Simulation summary

crystal & space group & case & theory & remark & result \\
\hline
Hf/Mo(211) (single adatom) & - & - & transition-state theory on PBEsol with r2SCAN+rVV10's prefactor & the same calculation in r2SCAN+rVV10 missed its lab check on barriers & adatom hop rate per path along the easy diffusion direction at 25 °C 70000 s⁻¹; adatom hop rate per path along the easy diffusion direction at 100 °C 2.2e+06 s⁻¹; adatom hop rate per path along the easy diffusion direction at 250 °C 1.1e+08 s⁻¹; adatom hop rate per path along the easy diffusion direction at 400 °C 9.4e+08 s⁻¹ \\
an Al vacancy near the interface of pseudomorphic Al0.5Ga0.5N on GaN(0001) & - & 4.1 Å into the Al0.5Ga0.5N from interface 1, the Ga face, (0001), of GaN against Al0.5Ga0.5N, at a site bonded to 4 N, Fermi level at the VBM of GaN, against fcc Al & HSE06 & one site in one model; a hybrid's energy for a metal is a doubtful reference; not checked against measurements & ΔH$_{f}$ (q = 0) 9.67 eV; ΔH$_{f}$ (q = -1) 11.07 eV; ΔH$_{f}$ (q = -2) 12.88 eV; ΔH$_{f}$ (q = -3) 14.96 eV \\
4H-SiC(000$\bar{1}$) surface with every top-layer C capped by one H, after 9.2 H per nm² are exchanged for I & - & removal of one surface atom as CI4(g), A = 0.98 nm² per surface cell & r2SCAN+rVV10 & not checked against measurements; an upper bound; on the hexagonally stacked one of this polytype's two terraces; this coverage is unstable against its neighbours, or a lower structure was missed & ΔE$_{rem}$ (minimum over sites found, any ligands supplied by the surface) 0.37 eV \\
InGaZnO4 & P2/m & Al on Ga's site next to a vacancy of Zn, with its cations ordered, net spin 1 μB at charge -1 and 0 μB at charge -2 & HSE06 & one charge is never the lowest (negative U) & configuration coordinate displacement ΔQ for the -1/-2 transition 3.80 amu^½ Å; maximum atomic displacement between charge states -1 and -2 0.26 Å \\
luzonite Ga$_{0.75}$Al$_{0.25}$As & - & phosphorus replacing gallium (PGa), alloy with ordered site occupancies & DD-RSH-CAM & - & most positive stable charge state 2 e; minimum stable charge state -1 e \\
wurtzite aluminium nitride & P6$_{3}$mc & vacancy–gallium complex (VN–GaAl), charge 0, spin 1/2, about C1 symmetry, nucleus: Al with 3 N at 1.87 to 1.90 Å, 3.13 Å from the atom with the most spin & PBEsol on HSE06 geometries & - & quadrupole coupling constant C$_{Q}$(²⁷Al) 11.5 MHz; Voronoi atomic spin population ρ 0.136 electrons \\
one H atom captured in an O vacancy in a-InSnZnO_x (In:Sn:Zn = 4:1:1) & - & two H–In bonds (1.92 Å, 1.98 Å), first O neighbour of H at 2.53 Å, defect in the -1 charge state & r2SCAN & a learned potential made the glass; this method's wavenumbers just missed their lab check & highest harmonic vibrational frequency of H 1342 cm⁻¹; H Bader charge -0.48 e \\
α-cristobalite SiO$_{2}$(101) slab terminated by 4.9 single Si–OH groups per nm² of surface & - & etch step (*O)3SiF + HF(g) + H2O(g) → (*O)2SiF2 + *OH + H2O(g) (HF breaking the Si-O back bond, with H2O as the proton's relay; biaxially strained by +2%), 1.70 nm² slab model & rev-vdW-DF2//r2SCAN+rVV10 & r2SCAN+rVV10 missed its lab check on barriers; a better way to the gas may need less; a higher saddle may lie on the way; a lower path may exist & max(E$_{later}$ − E$_{earlier}$) over all pairs of states on the reaction pathway, desorption included 1.27 eV \\